Crystal & Space group & System & Method & Remark & Result \\
\hline
clean tungsten (110) surface & - & reaction [C4H7O]* + HfI4 → I* + [C4H7O]HfI3* at a full inhibitor layer of butanal (bound by butanal → C4H7O* + ½ H2; 4.0 per nm²), 1.48 nm² supercell, gas pressure 10 Pa & transition-state theory on rev-vdW-DF2//r²SCAN+rVV10 & not checked against measurements; from a constrained structure, not a true saddle; the top may be a constrained point on the way into the layer; with estimated vibrations & Arrhenius activation energy at 250 °C, relative to the adsorbed state 0.46 eV; decadic logarithm of the rate coefficient in s⁻¹ for reaction out of the adsorbed state at 250 °C 7.7; log₁₀ of the forward reaction rate per surface site (s⁻¹) at 250 °C, back reaction ignored -4.0 \\
the reaction Ir(cyclo[CCH2CH2CHCHCH2CH2CH])* → Ir* + cyclo[CCH2CH2CHCHCH2CH2CH]* on Ir(211) & - & - & r²SCAN+rVV10//rev-vdW-DF2 & this method puts whole depositions too far uphill & reaction energy for separately adsorbed reactants and products 0.26 eV \\
one palladium atom on an unsupported 1H-phase TaS$_{2}$ monolayer with one sulfur vacancy on the upper side & - & activated state for permeation through the membrane & rev-vdW-DF2 & - & E$_{def}$ of the sheet 3.34 eV \\
gas-phase reaction GaH2(NHMe) → GaH + MeNH2 & - & - & r²SCAN-D4//PBE0-D3(BJ) & not checked against measurements & single-step enthalpy barrier at 298 K 238.3 kJ/mol \\
the reaction CH3N(CH3)CH2C(CH2)O* → CH3N(CH3)CHC(CH2)O* + H* on Ni-terminated δ-Ni2Si(100) (axes b < a < c) & - & - & r²SCAN+rVV10//rev-vdW-DF2 & the same calculation in rev-vdW-DF2 missed its lab check & activation barrier relative to the adsorbed reactant 1.26 eV \\
solid Ga2(C5H10N)2H4 (C5H10N has SMILES C1CC[N-]CC1) & - & molecular crystal, space group P21/c, Z = 2 in the primitive cell & r²SCAN-D4//rev-vdW-DF2 & the same calculation in rev-vdW-DF2 missed its lab check on differences between like compounds; melting and decomposition are ignored; this method overstates metal-organics' vapor pressures, on average over tenfold & log10 VP (Pa, 25 °C) -0.2; log10 VP (Pa, 50 °C) 1.1; log10 VP (Pa, 100 °C) 3.0; log10 VP (Pa, 150 °C) 4.5; equilibrium sublimation temperature at p = 1 Torr 348 K \\
diamond-cubic Ge & Fd-3m & Mn at an interstitial site, most stable configuration on the diffusion path & DFT (PBEsol) & the same calculation in r2SCAN missed its lab check & V$_{rel}$ (q = +2, E$_{F}$ = VBM) 13.3 Å³; Ω$_{rel}$ for q = +2 with E$_{F}$ at the conduction-band minimum 27.5 Å³ \\
amorphous InGaZnO$_{4}$ with a low mass density of 4.75 g cm⁻³ & - & Zn atom (bonded to 3 O; to 4 O without the defect; 3.05 Å from the defect) at an O vacancy holding one H (charge -1; as H on metal; the missing O was bonded to 1 In and 3 Zn; nearest metals Zn at 1.7 Å, In at 2.0 Å, Zn at 2.3 Å, Zn at 3.1 Å and Zn at 3.2 Å) & DFT (r2SCAN) & not checked against measurements; a learned potential made the glass; it may ionize in a larger cell; metals trap two of the electrons, and in HSE06 such forms are almost never as stable as charge +1; without the cell's charged background, about 0.2 eV higher per unit of positive charge; with the core hole its sign may differ & initial-state ΔBE(Zn 1s) vs. the Zn mean in the defect-free film 0.97 eV; Zn 1s binding energy shift in the initial-state approximation, relative to the same atom without the defect 0.34 eV \\
amorphous oxide of In and Zn in the atomic ratio 1:1 & - & O atom (of those within 4 Å) whose 1s level changes most at interstitial H (charge -1) & LAK ΔSCF on r²SCAN geometries & not checked against measurements; a learned potential made the glass; some sites may ionize in a larger cell; some sites include a lasting rearrangement of the glass; most sites probably have a lower form & 1-standard-deviation spread of the O 1s XPS chemical shift over 16 sites 0.33 eV \\
oxidation by the HO$_{2}$⁻ anion in water of the Si-Ge bond in a Si(OSiH$_{3}$)$_{3}$-GeH$_{3}$ cluster representing SiGe with a native oxide layer & - & 3 additional explicit water molecules, 1 M etchant, stepwise oxidation & PBE0-D3(BJ)/SMD//B3LYP-D4 & this method missed its lab check & Gibbs free energy of the reactant complex relative to the separated reactants at 25 °C 23.6 kJ/mol; ΔG of the adduct intermediate with respect to the separate reactants at 25 °C 0.7 kJ/mol; Gibbs energy at 25 °C of the 2nd TS (forming bond Ge–O, breaking bonds Si–Ge and O–O, one hydrogen transfer) minus that of the separated reactants 26.6 kJ/mol; Gibbs energy ΔG of the post-reactive complex relative to the reactants at infinite separation (25 °C) -457.1 kJ/mol \\
antipolar orthorhombic (Pbca) ZrO2 with In on 3.12% of the cation sites and Nb on 3.12% of the cation sites & - & stress-free, one quasi-random Zr30InNbO64 cell & DFT (PBEsol) & not checked against measurements & shortest cell edge in the pseudocubic setting 5.019 Å; intermediate pseudo-cubic cell parameter 5.071 Å; longest pseudocubic axis 5.246 Å \\
Cl/a-HfO$_{2}$ (bare surface) & - & adsorbate loading of 0.84 per nm² & RPBE-D3//r²SCAN+rVV10 & not checked against measurements; one small patch, and a learned potential made the glass & adsorbate binding energy E$_{b}$ (more negative = stronger binding) -1.52 eV; E$_{ads}$ (vs. ½ Cl$_{2}$) -0.22 eV \\
isolated Ru adatom at the A-type step (square microfacet) of Ru(0001), with every third edge site occupied by Al & - & - & transition-state theory on PBEsol & the same calculation in r2SCAN+rVV10 missed its lab check on barriers; the added element's arrangement is assumed & hopping rate per path along the step edge, at its foot, at 25 °C 2.1e-14 s⁻¹; hopping rate per path along the step edge, at its foot, at 100 °C 4.3e-09 s⁻¹; hopping rate per path along the step edge, at its foot, at 250 °C 0.0048 s⁻¹; hopping rate per path along the step edge, at its foot, at 400 °C 11 s⁻¹ \\
SiCl/Cu(111) & - & 0.9 nm² of surface per periodic cell & rev-vdW-DF2 & - & work function Φ at 1.1 nm⁻² 5.07 eV; average net Bader charge on each adsorbate at 1.1 nm^-2 0.23 e; work function Φ at 3.3 nm⁻² 5.38 eV; average net Bader charge on each adsorbate at 3.3 nm^-2 0.07 e; work function Φ at 4.4 nm⁻² 5.43 eV; average net Bader charge on each adsorbate at 4.4 nm^-2 0.04 e \\
β-Si$_{3}$N$_{4}$(0001) with surface group densities of 6.0 nm⁻² (OH) and 6.0 nm⁻² (NH) & - & reaction C4H12NSi* + H2O → C4H13NOSi + H* at a full inhibitor layer of bis(dimethylamino)dimethylsilane (bound by SiMe2(NMe2)2 + H* → SiC4H12N* + C2H7N; 2.0 per nm²), 1.50 nm² supercell, gas pressure 10 Pa & transition-state theory on optB88-vdW//r²SCAN+rVV10 & r2SCAN+rVV10 missed its lab check on layers' densities and losses; the slab has a lower form & Arrhenius activation energy at 250 °C, relative to the adsorbed state 1.41 eV; decadic logarithm of the rate coefficient in s⁻¹ for reaction out of the adsorbed state at 250 °C -1.8; log10 k$_{r}$ (reverse reaction, k$_{r}$ in s⁻¹) at 250 °C -2.7; activation energy from the local Arrhenius slope for gaseous product desorption at 250 °C 1.11 eV; lg(k$_{des}$/s⁻¹) for gaseous product desorption, T = 250 °C 7.3; log10 of the reaction probability at 250 °C -15.8 \\
diamond cubic Si & Fd-3m & Ga on Si's site next to a vacancy of Si, charge -1, spin 1, about C3v symmetry, nucleus: Si with 4 Si at 2.35 to 2.37 Å, 2.37 Å from the atom with the most spin, mean of 6 alike & r²SCAN on HSE06 geometries & the isotropic part lacks core polarization & ²⁹Si a$_{iso}$ -9.38 MHz; axial component b of the ²⁹Si hyperfine tensor (A∥ = a + 2b) -2.11 MHz \\
SiO$_{2}$/4H-SiC structure (polar faces) after nitridation & - & Si atom (bonded to 2 N at 1.79 to 1.82 Å and 2 C at 1.89 to 1.91 Å; 1.4 Å into the 4H-SiC from the interface at the C face (000-1) of 4H-SiC) in a stack & hybrid DFT (HSE06) & one small model of the interface & ground-state intrinsic atomic orbital (IAO) charge on the silicon atom 1.25 e \\
amorphous phase of In-Ga-Zn-O with 10:1:1 cation stoichiometry & - & O atom (bonded to 3 In; 3.22 Å from the defect) at an O vacancy holding one H (charge +1; as H on metal; the missing O was bonded to 3 In and 1 Zn; nearest metals In at 2.1 Å, In at 2.2 Å, Zn at 2.4 Å, In at 2.8 Å and In at 3.4 Å) & LAK on r²SCAN geometries & such values missed their lab check; a learned potential made the glass & ¹⁷O quadrupole coupling C_Q (eQV_zz/h) -3.08 MHz \\
gaseous TiEtCl3⁻ & - & doublet, anion of: trichloro(ethyl)titanium & ωB97X-D3(BJ) & - & minimum Cl atomic spin population (Hirshfeld) 0.02; highest Hirshfeld-partitioned spin population at a single Cl center 0.03 \\
hydroxylated α-cristobalite SiO$_{2}$(101) (4.9 single silanols/nm²) & - & bis(ethylcyclopentadienyl)ruthenium adsorbed on a full inhibitor layer of (dimethylamino)trimethylsilane (bound by SiMe3(NMe2) + H* → SiC3H9* + C2H7N; 2.5 per nm²), 1.63 nm² supercell, gas pressure 10 Pa & transition-state theory on optB88-vdW//r²SCAN+rVV10 & not checked against measurements; with estimated vibrations & common logarithm of the fraction of sites occupied by the intact molecule at equilibrium at 250 °C, disregarding reactions -7.2 \\
clean cobalt (0001) surface & - & reaction HfCp(OMe)3 → Hf(C5H5)(OMe)2* + OMe* (HfCp(OMe)3 = (cyclopentadienyl)trimethoxohafnium), cell footprint 0.84 nm² & RPBE//r²SCAN+rVV10 & r2SCAN+rVV10 missed its lab check on barriers; crowded by its periodic images & activation energy E$_{a}$ referenced to the adsorbed state 0.51 eV; ΔE$_{TS}$ (vs. separated reactants) 1.33 eV \\
ZrB2 & P6/mmm & Mo on Zr's site, rich limits set by the pure elements or spontaneous vacancies, ignoring other compounds & RPBE on r²SCAN geometries & not checked against measurements; may not be converged with the cell's size & solution energy of Mo under Zr-rich conditions, relative to bulk Mo 2.33 eV; solution energy of Mo under B-rich conditions, relative to bulk Mo -0.66 eV \\
bare MgO(100) & - & surface Mg atom (bonded to 5 O, and to Cl of the adsorbate; 0.1 Å above the adsorbate-free surface's top heavy atom; one of 4 alike) beside intact adsorbed TiCl4, coverage 0.71 per nm² & HSE06 ΔSCF on r²SCAN+rVV10 geometries & its lab check passed, but had no case like this; its calibration, in a metal, may not carry over; a bond of the surface opens & E$_{B}$(Mg 2p3/2) (adsorbate-free surface E$_{vac}$ = 0, calibrated to one experimental line) 54.08 eV \\
cubic In$_{2}$O$_{3}$ & - & pair made of a Ga substitutional on In and a C substitutional on O, charge +2, on the In site with 6 O at 2.13 to 2.23 Å, atom: C with 2 O at 1.28 Å and 1 Ga at 1.90 Å, part of the defect & DFT (r2SCAN) & - & ground-state partial charge on carbon from Bader analysis 1.27 e \\
gas-phase protolysis Co(acac)2 + HCl → Co(acac)Cl + Hacac & - & Hacac: acetylacetone (enol), acac: acetylacetonate & ωB97M-V//ωB97X-D3(BJ) & this method missed its lab check on activation energies; the saddle lies below the separated products & Δ‡H at 298 K (quartet path, vs. separated reactants) 4.6 kJ/mol \\
amorphous phase of In-Ga-Zn-O with 2:1:3 cation stoichiometry & - & O atom (bonded to 2 In and 1 Ga; 2.87 Å from the defect) at an O vacancy holding one H (charge -1; as H on metal; the missing O was bonded to 1 In, 1 Ga and 2 Zn; nearest metals In at 1.9 Å, Ga at 1.9 Å, Zn at 2.4 Å, Zn at 2.4 Å and Zn at 3.4 Å) & DFT (r2SCAN) & not checked against measurements; a learned potential made the glass; it may ionize in a larger cell; metals trap two of the electrons, and in HSE06 such forms are almost never as stable as charge +1; without the cell's charged background, about 0.2 eV higher per unit of positive charge; with the core hole its sign may differ & initial-state ΔBE(O 1s) vs. the O mean in the defect-free film 0.47 eV; O 1s binding energy shift in the initial-state approximation, relative to the same atom without the defect 0.24 eV \\
CH$_{3}$C adlayer/β-Mo$_{2}$N(001) (Mo/N-terminated) & - & 1.08 nm² of surface per periodic cell & rev-vdW-DF2 & not checked against measurements; a forced packing, past saturation & mean formation energy per adsorbate at 10.2 per nm², against CH$_{4}$(g) and H$_{2}$(g) 2.24 eV \\
surface decomposition of CHCHC* to CCHC* + H* on the Al termination of Al$_{3}$Ti(110) & - & - & RPBE//rev-vdW-DF2 & - & activation barrier relative to the adsorbed reactant 1.18 eV \\
gaseous ZrFCl⁻ & - & doublet, anion of: chlorofluorozirconium & ωB97X-D3(BJ) & a ground state's spin is unsure & mode 1 harmonic frequency (3 modes sorted low to high) 11 cm⁻¹; mode 2 harmonic frequency (3 modes sorted low to high) 318 cm⁻¹; mode 3 harmonic frequency (3 modes sorted low to high) 559 cm⁻¹ \\
initially bare α-Al2O3(0001), after adsorbing 7.3 HF per nm² & - & removal of one surface atom as AlF3(g), 1.37 nm² cell & RPBE//r²SCAN+rVV10 & not checked against measurements; a rebuilt layer, which a real surface needn't reach; an upper bound & removal energy at the easiest site found, with any ligands taken from the surface 3.18 eV \\
Hf interstitial impurity inside a free-standing octahedral (1T) HfS$_{2}$ monolayer & - & - & r²SCAN+rVV10 & a further charge may be stable & stable charge state at midgap Fermi level 2 e \\
TiN & Fm-3m & (110)[1-10] shear at a constant hydrostatic pressure of 4 GPa, other stress components relaxed, stress and strain relative to the hydrostatic state & RPBE & not checked against measurements; in r2SCAN an instability sets in before the peak & theoretical strength in shear τ$_{th}$ (first local maximum of the Cauchy stress) 28.2 GPa; critical engineering shear strain at the stress peak 21 % \\